Simulation summary

1. bare germanium (001) wafer surface, 2×1 reconstructed, neutral Ga atom on Ge's site, 1.28 nm² cell: r2SCAN+rVV10 average Ga–host bond length for Ga in the sixth atomic layer 2.43 Å, mean length of the Ga atom's bonds to the host (in the ninth atomic layer) 2.42 Å